DFT results

At the r2SCAN+rVV10 level, AgReO₂F₄ [P-42₁m, no. 113] shows a conduction-band effective mass parallel to the ab plane of 11 m₀. According to r2SCAN meta-GGA, Nowotny chimney-ladder Tc₄Si₇ has a conduction-band effective mass parallel to the ab plane of 1.4 m₀ and an electron effective mass along [001] of 2.3 m₀. At the r2SCAN meta-GGA level, HgNp(PO4)2 [C2/m] shows a m_e* at 2° from a of 9.8 m₀ and an electron mass parallel to the b-axis of 21 m₀. According to r2SCAN+rVV10, C₁₆H₁₈O₈Zn [C2, no. 5] has an electron effective mass along the a axis of 5.1 m₀ and an electron mass parallel to the b-axis of 7.9 m₀. According to r2SCAN meta-GGA, Cs2RbPaO4 [P2/m] has a m_e* at 5° from a of 0.47 m₀, an electron mass parallel to the b-axis of 0.67 m₀ and an electron mass 5° off the ab-plane normal of 0.96 m₀. According to r2SCAN+rVV10, Rb₃PrTm₂Te₆ [C2/m, no. 12] has an electron mass parallel to the b-axis of 0.43 m₀, an electron effective mass along the a axis of 0.43 m₀ and an effective electron mass along c* of 0.73 m₀. According to r2SCAN meta-GGA, BaTh(PO4)2 [C2] has an electron mass parallel to the b-axis of 8.2 m₀ and an electron effective mass along the a axis of 25 m₀. At the r2SCAN meta-GGA level, GeB₄O₇ [Pmn2₁, no. 31] shows an electron effective mass along [001] of 0.79 m₀, an electron mass parallel to the b-axis of 0.93 m₀ and an electron effective mass along the a axis of 1.1 m₀.